Simulation summary

reaction [Ir(H₂O)₆]³⁺ + NO₃⁻ ⇌ [Ir(NO₃)(H₂O)₅]²⁺ + H₂O in aqueous solution, ligand, in any protonation state: nitrate by LC-ωPBE-D3(BJ)/SMD//B3LYP-D4 with no outer waters (remark: the same calculation in ωB97M-V/SMD missed its lab check; the method's mean absolute error on like measurements is 8.8 log units) -> log10 of the stability constant at 25 °C 4.7
SiH(CH₃)₃ + N₂H₄ → Si(CH₃)₃(NHNH₂) + H₂ (gas-phase protonolysis) by ωB97M-V//ωB97X-D3(BJ) -> Eckart tunnelling correction κ for the highest-energy TS at 100 °C 2.3, Eckart tunnelling correction κ for the highest-energy TS at 200 °C 1.6, Eckart tunnelling correction κ for the highest-energy TS at 300 °C 1.4, Eckart tunnelling correction κ for the highest-energy TS at 400 °C 1.3
the reaction MoO2(C2H5)Br* + H* → MoO2Br* + C2H6* on Mo(110) by harmonic transition-state theory on RPBE//rev-vdW-DF2 (remark: the saddle is only one stage's, and another may be higher; DFT didn't follow the whole path) -> lg(kf/s⁻¹) at 200 °C, site-normalised, unit coverages -1.4, lg(kf/s⁻¹) at 300 °C, site-normalised, unit coverages 1.2, lg(kf/s⁻¹) at 400 °C, site-normalised, unit coverages 3.0, log10 of the reverse rate constant in s⁻¹ at 300 °C, per site at unit coverages 0.4
gas-phase reaction e + PbF → F⁺ + Pb + 2e by ωB97M-V//ωB97X-D3(BJ) (remark: not checked against measurements; an atom's spin-orbit lowering may be too small) -> thermochemical threshold at 0 K 21.56 eV
gaseous SiF2(SMe), name: difluoro(methanethiolato)silicon by binary-encounter-Bethe (BEB) theory on Hartree-Fock orbitals with an ωB97M-V threshold (remark: not checked against measurements) -> 10 eV total electron ionisation (EI) cross-section 0.151 Å², 12 eV total electron ionisation (EI) cross-section 0.566 Å², 15 eV total electron ionisation (EI) cross-section 1.46 Å², 20 eV total electron ionisation (EI) cross-section 3.31 Å², 30 eV total electron ionisation (EI) cross-section 6.60 Å², 50 eV total electron ionisation (EI) cross-section 9.51 Å²
the second transition state in the aqueous cleavage of the Ge-Si bond of GeH(SiH3)(OH)-SiH3 (a cluster model of SiGe) by F⁻, 3 further explicit waters, etchant at 1 mol/L, direct path with no adduct; at this point: H transfer by B3LYP-D4/C-PCM -> germanium–silicon separation along the bond to the leaving group 4.139 angstrom, imaginary frequency (absolute value) 1066 cm⁻¹
vapor-phase SiCl₂ insertion into a bond of InF₃ producing In(SiCl₂F)F₂ by CCSD(T)//ωB97X-D3(BJ) -> enthalpy change of the reaction at 298 K -278.4 kJ mol⁻¹
gas-phase reaction GeCl3(NHiPr) → GeCl3 + NHiPr by PBE0-D3(BJ) (remark: not checked against measurements) -> DH_298 (bond dissociation enthalpy) 315.1 kJ mol⁻¹, ΔS_rxn at 298 K and 1 bar 192 J/(mol K)
perovskite BaTiO₃ with 6 Ti replaced by Sn in a supercell of 8 formula units, single quasirandom supercell, fully relaxed at zero pressure, P4mm phase, pseudocubic lattice parameters a ≤ b ≤ c by GGA-PBEsol (remark: the same calculation in r2SCAN+rVV10 missed its lab check) -> ω_soft (E ∥ a) 124 cm⁻¹, ω_soft (E ∥ b) 124 cm⁻¹, soft-mode frequency along the c axis 124 cm⁻¹, soft-mode share of the a-axis lattice permittivity 0.18, relative contribution of the soft mode to the lattice dielectric constant along b 0.18, soft-mode fraction of the ionic dielectric tensor component ε_ion,cc 0.26
non-crystalline Si₃N₄ with 4.3 surface NH₂ and 4.3 surface NH per square nanometer, RuO4 adsorbed on a full inhibitor layer of benzotriazole (bound by benzotriazole + NH2* → C6H4N3* + NH3; 3.4 per nm²), 1.16 nm² supercell, gas pressure 10 Pa by transition-state theory on HSE06-D3(BJ)//r2SCAN+rVV10 (remark: not checked against measurements; one patch of a glass that a learned potential made; the slab has a lower form; with estimated vibrations) -> log10 θeq of the intact molecule at 250 °C, neglecting reactions -6.0
slab model of the orthorhombic Pca21 Hf₀.₅Zr₀.₅O₂ (111) surface (free-standing, 4 cation layers), c as the polar axis, Hf and Zr alternating plane by plane, 45 Å² slab cell with 1 × (F replacing O on its negative face plus F⁻ added on its positive face) by r2SCAN+rVV10 (remark: not checked against measurements; the k-mesh can miss a band edge) -> EA (bulk band edge, positive polar face) 3.09 eV, EA (bulk band edge, negative polar face) 2.70 eV
amorphous In-Ga-Zn oxide (In:Ga:Zn = 3:1:1), O atom (bonded to 2 In and 2 Ga; 2.57 Å from the defect) at an O vacancy (charge +2; the missing O was bonded to 4 In; nearest metals In at 2.4 Å, Ga at 2.4 Å, In at 2.6 Å, In at 2.7 Å and In at 2.7 Å) by r²SCAN (remark: such values missed their lab check; a learned potential made the glass; the structure isn't a minimum in HSE06) -> ¹⁷O C_Q 2.67 MHz, asymmetry parameter of the nuclear quadrupole interaction 0.77
amorphous In-Ga-Zn oxide (In:Ga:Zn = 1:1:4), Zn atom (bonded to 5 O at 1.96 to 2.12 Å), defect-free, quenched sample 1 by LAK on r2SCAN geometries (remark: such values missed their lab check; a learned potential made the glass) -> C_Q (e²qQ/h) of ⁶⁷Zn -20.9 MHz
Pt8 Ti1 (I4/mmm, No. 139), r²SCAN geometry by HSE06 + Boltzmann transport with a constant mean free path (remark: the same calculation in r2SCAN missed its lab check; the mean Hall coefficient's sign depends on the scattering that is assumed) -> ordinary low-field Hall coefficient RH for B ∥ a at 295 K (negative for electrons) 0.156 ×10⁻¹⁰ m³/C, low-field ordinary Hall coefficient RH at 295 K for B ∥ c 0.082 ×10⁻¹⁰ m³/C, ordinary Hall coefficient R0 in the weak-field limit at 295 K, averaged over directions (negative for electron-like carriers) 0.132 ×10⁻¹⁰ m³/C
hydroxylated m-HfO₂(001) (7.6 bridging OH/nm²) after adsorption of 3.8 HCl/nm², reaction HCl(g) → HCl(surface, split or whole), 1.05 nm² surface cell by HSE06//r2SCAN+rVV10 (remark: not checked against measurements) -> mean differential reaction energy over the range from zero to this coverage -1.26 eV, incremental reaction energy, averaged from 1.9 per nm² up to this coverage -1.14 eV
amorphous indium gallium oxide (In:Ga = 1:2) with self-trapped holes forming a peroxide defect of charge +2 by HISS (remark: a learned potential made the glass; not checked against measurements, and a related check on crystals missed) -> standard deviation among valence-band-edge sites of the +2/0 charge-state transition level 0.20 eV, standard deviation of the (+2/0) charge transition level above the VBM, across sites at the top of the valence band 0.14 eV
gas-phase reaction GeH3(iPr) → GeH4 + propene by ωB97M(2)//ωB97M-V (remark: not checked against measurements) -> ΔH^‡(298 K), single step 404.2 kJ mol⁻¹
alpha-quartz SiO₂, vacancy–fluorine complex (VSi–FO), energetically preferred configuration in each charge state by DD-r2SCAN (remark: not checked against measurements) -> trace of the relaxation volume tensor for q = +1, EF at the VBM -7.7 Å³, relaxation volume for q = +1, EF at the CBM 13.0 Å³, formation energy shift per percent of tensile biaxial (001) strain, q = +1, at EF = EV 60 meV/%, minimum ∂E_form/∂ε over orientations, uniaxial tension along [100] with lateral relaxation, charge state +1, Fermi level at Ev -63 meV/%, max ∂E_form/∂ε for [100] uniaxial stress, tension positive, maximum taken over orientations, charge state q = +1, εF = VBM 123 meV/%
bixbyite In₂O₃, vacancy–gallium complex (VIn–GaIn), charge 0, spin 1/2, on the In site with 6 O at a mean 2.19 Å and the In site with 6 O at a mean 2.19 Å, about C1 symmetry, nucleus: O with 1 O at 1.31 Å and 2 In at 2.44 to 2.47 Å, 1.31 Å from the atom with the most spin by DD-PBE0 on HSE06 geometries (remark: the sign means little, as η is near 1) -> ¹⁷O NQCC -13.9 MHz
single Ru atom adsorbed on W(110) by r2SCAN+rVV10 -> shortest distance to an W atom at the transition state of the lowest-barrier hop 2.34 angstrom, saddle-point height over the outermost atom of the clean surface, lowest-energy hopping path 1.85 angstrom, net Bader charge at the saddle point of the lowest-energy hopping path -0.55 e, absolute value of the Hirshfeld-projected spin moment on the adatom, easiest-hop TS 0.00 μB
Mo_4 on a bare (110)-oriented rutile TiO₂ substrate, unreacted on the surface by GGA-PBEsol (remark: the same calculation in r2SCAN+rVV10 missed its lab check; depends on the slab's thickness) -> energy of the heaped or upright form less the flat-lying form 0.40 eV
InGaZnO₄ in the amorphous state, Ga atom (bonded to 4 O; 3.34 Å from the defect) at interstitial H (charge -1; as H on metal; nearest metals In at 1.9 Å, In at 2.0 Å, Ga at 3.2 Å, Ga at 3.3 Å and Ga at 3.4 Å) by LAK on r2SCAN geometries (remark: such values missed their lab check; a learned potential made the glass; usually not the lowest form at this charge; includes a lasting rearrangement of the glass) -> nuclear quadrupole coupling constant C_Q of ⁷¹Ga 20.3 MHz
gaseous GeOI⁺, singlet, rearranged, cation of: iodooxogermanium by ωB97X-D3(BJ) -> Hirshfeld partial charge on germanium 0.79 e, Hirshfeld partial charge on oxygen -0.24 e, Hirshfeld partial charge on iodine 0.45 e
gas-phase reaction ZrF4 → ZrF3 + F by RPBE//PBE0-D3(BJ) (remark: not checked against measurements) -> reaction enthalpy ΔrH at T = 298 K 637.9 kJ mol⁻¹